Computed values

compound, space group, functional, result
tetragonal LaSc5Al4, P4/mmm, r²SCAN, ρλ product along the least favorable axis 35.1 ×10⁻¹⁶ Ω m²
tetragonal Mg2AuInSe4, I-42m, r2SCAN+rVV10, barycentre of the filled part of the Se 4p band referenced to the valence band edge E_v -2.61 eV
Ba2Sr6MnTi7O24, Cmm2, r2SCAN+U shifted to the HSE06 gap, photon energy hν at the 1 per micron onset of direct absorption 3.52 eV; computed onset–gap separation (E_onset − E_gap) 0.36 eV; photon energy hν at the 10 per micron onset of direct absorption 3.93 eV; direct optical absorption coefficient α at λ = 589 nm 0.00 per μm; theoretical maximum power conversion efficiency of a 0.5 μm thick solar cell from direct absorption 1.1 %
cubic Na10CaSn12, I-43m, r²SCAN, 5s orbital population per Sn atom (occupied states) 1.6; barycentre of the filled part of the Sn 5s band referenced to the valence band edge E_v -6.48 eV; 5p orbital population per Sn atom (occupied states) 3.0; barycentre of the filled part of the Sn 5p band referenced to the valence band edge E_v -1.57 eV
rhombohedral Sr2RhGa, R3m, r2SCAN+rVV10, Sr 4d partial density of states at the Fermi level per eV per Sr atom 0.54; Rh 4d partial density of states at the Fermi level per eV per Rh atom 0.43; Ga 4s partial density of states at the Fermi level per eV per Ga atom 0.067; Ga 4p partial density of states at the Fermi level per eV per Ga atom 0.59
BaMnSi, P4/nmm, r2SCAN+rVV10, "relative change in magnetic moment per unit volumetric strain, (dM/M)/(dV/V) 0.23; bulk modulus (K) 31.1 GPa"
BaTl2Sb, P4mm, r2SCAN+rVV10, Ba 5d partial density of states at the Fermi level per eV per Ba atom 0.31; Tl 6s partial density of states at the Fermi level per eV per Tl atom 0.026; Tl 6p partial density of states at the Fermi level per eV per Tl atom 0.25; Sb 5s partial density of states at the Fermi level per eV per Sb atom 0.005; Sb 5p partial density of states at the Fermi level per eV per Sb atom 0.12
Sr2Pd7Al12, P-6, r²SCAN, reflectance (λ = 450 nm) 47 %; reflectance (λ = 550 nm) 54 %; reflectance (λ = 633 nm) 58 %; reflectance (λ = 650 nm) 59 %
orthorhombic La3Ni3Ga, Cmcm, r²SCAN, density of states at the Fermi level 0.84 per eV per atom
monoclinic KLiWF6, C2/c, HSE06, maximum magnitude of the atomic-sphere moment μ(W) 0.92 μB
ScPtCu4, F-43m, r²SCAN, avg. Bader charge (Sc) 1.66 e; avg. Bader charge (Pt) -1.07 e; avg. Bader charge (Cu) -0.15 e
monoclinic CeAc2NiO6, C2/m, r2SCAN+U, size of the spin moment per nickel atom with spin-orbit interaction included 1.69 μB
Sr5As2OS, P4/mmm, r2SCAN+rVV10, mean Bader atomic volume of strontium 19.8 Å³; mean Bader atomic volume of arsenic 46.8 Å³; mean Bader atomic volume of oxygen 14.9 Å³; mean Bader atomic volume of sulfur 43.2 Å³
monoclinic TlBrF, Pm, r2SCAN+rVV10, mean atomic volume 24.6 Å^3/atom
tetragonal Y3Ru2Pt, P4/mmm, r²SCAN, "Drude plasma energy ħΩ_p 4.59 eV; rms electron group velocity at E_F 6.48 ×10⁵ m/s; ρλ 16.2 ×10⁻¹⁶ Ω m²; ω_p,min 4.14 eV; highest plasma frequency ω_p in any direction 5.40 eV; ρλ product along the best axis 12.9 ×10⁻¹⁶ Ω m²"
orthorhombic YMnSi, Pnma, r²SCAN, magnetic moment 0.00 μ_B/atom
orthorhombic ZrTi2O, Cmmm, r²SCAN, computed energy band gap 0.00 eV
AgMn3(CO3)4, R32, r2SCAN+U, magnetic moment 0.70 μ_B/atom
monoclinic FrAg(NO3)2, C2/m, r²SCAN, electron DOS effective mass 7.0 m0; effective density of states for electrons at T = 300 K 4.6e+20 per cm³; energy difference between the first and second conduction bands 0.00 eV; hole effective mass 8.7 m0; m_h* (DOS) 17 m0; effective density of states in the valence band at 300 K 1.7e+21 per cm³
cubic YMgAuGa, F-43m, r²SCAN, ε_2 at 0.5 eV excluding the intraband (Drude) term 19; ε_2 at 0.75 eV excluding the intraband (Drude) term 27; ε_2 at 1 eV excluding the intraband (Drude) term 29; ε_2 at 1.25 eV excluding the intraband (Drude) term 27; ε_2 at 1.5 eV excluding the intraband (Drude) term 22; ε_2 at 2 eV excluding the intraband (Drude) term 23
monoclinic Tl3In3CrCl8, C2/m, r2SCAN+U+rVV10, mean atomic volume 32.6 Å^3/atom
triclinic C14H20N2S2, P-1, r2SCAN+rVV10, electron DOS effective mass 3.9 m0; effective density of states for electrons at T = 300 K 1.9e+20 per cm³; energy difference between the first and second conduction bands 0.08 eV; hole effective mass 4.1 m0; m_h* (DOS) 8.2 m0; effective density of states in the valence band at 300 K 5.9e+20 per cm³
triclinic C10H24GaN3, P-1, r2SCAN+SOC, SOC-induced valence-band spin splitting 0.00 meV; spin-splitting parameter α of the valence band 0.00 eV Å; conduction-electron spin splitting 0.00 meV; conduction-band spin-splitting coefficient α 0.00 eV Å
tetragonal ZrPd7As2, I4/mmm, r²SCAN, formation energy from the elements -0.56 eV atom⁻¹
Ba5LaS6, C2/m, r2SCAN+rVV10, compression modulus 52 GPa
trigonal CsRbNaAs, P-3m1, r2SCAN+rVV10 shifted to the HSE06 gap, refractive index at 589 nm (E ⊥ c) 3.04; n_c(589 nm) 2.98
tetragonal MgHf2Sn, P4/mmm, r²SCAN, modulus of rigidity (G) 55.7 GPa; elastic modulus (E) 140 GPa; Poisson's ratio 0.26; ρ 9.82 g/cm³; bulk modulus (K) 97.2 GPa; universal anisotropy factor A_U 0.84
(NH4)2MgF4, P21/c, r2SCAN+rVV10, elastic stiffness C44 28.6 GPa; elastic stiffness C55 27.8 GPa; elastic stiffness C66 13.8 GPa; elastic stiffness C15 17.4 GPa; elastic stiffness C25 4.4 GPa; elastic stiffness C35 -1.3 GPa
Na3MoCl6, P-31c, r2SCAN+U+rVV10, avg. Bader charge (Na) 0.88 e; avg. Bader charge (Mo) 1.75 e; avg. Bader charge (Cl) -0.73 e
monoclinic Ti4PTe5, C2/m, r²SCAN, ρλ product along the least favorable axis 96.9 ×10⁻¹⁶ Ω m²
Rb2CuP, Cmcm, r2SCAN+rVV10 shifted to the HSE06 gap, long-wavelength index of refraction 2.40; electronic dielectric constant 5.76; index of refraction at 589 nm 2.77; long-wavelength Δn 0.323; Δn at 589 nm 0.572; photon energy hν at the 1 per micron onset of direct absorption 2.39 eV
tetragonal GdBiCu2O2S2, P4mm, r²SCAN, 3p orbital population per S atom (occupied states) 4.9; barycentre of the filled part of the S 3p band referenced to the valence band edge E_v -3.76 eV